According to PBEsol on HSE06 geometries, a complex of an O-site vacancy and a Ga-for-Ti substitution in rutile titanium dioxide in P4_2/mnm (charge 0, spin 1/2, about C1 symmetry, nucleus: Ti with 6 O at 1.86 to 2.03 Å, 2.83 Å from the atom with the most spin) (remark: not checked against measurements; the defect's images may have set the spin's place) has a quadrupole coupling eQVzz/h of ⁴⁷Ti of 23.1 MHz. According to hybrid DFT (HSE06), Ba on Hf's site next to Ti on Hf's site in monoclinic HfO2 in P21/c (charge -3, spin 1/2, about C1 symmetry, nucleus: Ti with 6 O at 1.83 to 2.24 Å, part of the defect and with the most spin) (remark: not checked against measurements; the sign means little, as η is near 1) has a quadrupole coupling eQVzz/h of ⁴⁷Ti of 20.6 MHz and a field-gradient asymmetry η of 0.98. According to DD-PBE0 on HSE06 geometries, an Os-for-Ti substitution in antiferrodistortive strontium titanate (charge 0, spin 1, about C1 symmetry, nucleus: Ti with 6 O at 1.89 to 2.02 Å, 3.94 Å from the atom with the most spin) (remark: not checked against measurements; some of the distortion may be the host's own) has a quadrupole coupling eQVzz/h of ⁴⁷Ti of 8.48 MHz. According to DD-PBE0 on HSE06 geometries, a complex of a Ti-for-Si substitution and a Si-on-C antisite defect in 4H-silicon carbide in P6_3mc (4H polytype, charge +3, spin 1/2, on the quasi-cubic site of C and the quasi-cubic site of Si, about Cs symmetry, nucleus: Ti with 2 Si at 2.25 to 2.29 Å and 4 C at 2.33 to 2.63 Å, part of the defect and with the most spin) (remark: not checked against measurements; the ground state is unsure) has a quadrupole coupling eQVzz/h of ⁴⁷Ti of -71.2 MHz.